First-principles data

| formula | system | method | remark | result |
|---|---|---|---|---|
| clean β-Si3N4(0001) surface | Zr atom (bonded to 4 N, and to 3 N of the surface) of intact adsorbed Zr(NMe2)4, adsorbed at an areal density of 0.67/nm² | r2SCAN on r2SCAN+rVV10 geometries | the surface is metastable, as it has a lower form; partly dissociated, with a bond stretched by over 18% | ground-state QTAIM charge of Zr 2.44 e; net Bader charge of the core-ionized zirconium atom, core-hole charge included 2.29 e; increase in the adsorbate's Bader electron population with the core hole (an overestimate of the charge transfer) 0.55 |
| hydroxylated monoclinic ZrO2 (-111) facet with 4.5 μ-OH groups per nm² | surface Zr atom (bonded to 7 O, and to O of the adsorbate; 1.2 Å below the adsorbate-free surface's top heavy atom) beside intact adsorbed tricarbonyl(1,3-cyclohexadiene)ruthenium, adsorbed at an areal density of 0.75/nm² | r2SCAN on r2SCAN+rVV10 geometries | - | ground-state QTAIM charge of Zr 2.69 e; net Bader charge of the core-ionized zirconium atom, core-hole charge included 2.72 e |